At the r2SCAN ΔSCF on r2SCAN+rVV10 geometries level, a surface Zr atom (bonded to 6 O, and to Cl of the adsorbate; 1.1 Å below the adsorbate-free surface's top heavy atom) beside the adsorbed product of the step O-H* + HfCl4 → O-HfCl3* + HCl on hydroxyl-covered monoclinic ZrO2(001) with a bridging OH density of 7.5 × 10¹⁴ cm⁻² (coverage 0.93 × 10¹⁴ cm⁻²) (remark: its lab check passed, but had no case like this; its calibration, in a metal, may not carry over; the product may have lower forms; less sure for a transition metal in a compound) shows an E_B(Zr 3d5/2) (adsorbate-free surface E_vac = 0, calibrated to one experimental line) of 186.57 eV.